Simulation summary

When GaAs in F-43m (in shear on (111) along [11-2], other stresses relaxed) is calculated with DFT-r2SCAN, the shortest Ga–As bond length at peak stress among bonds present in the unstrained crystal is 2.44 Å and the longest Ga-As distance at maximum stress among pairs that are neighbours in the undeformed lattice is 2.54 Å.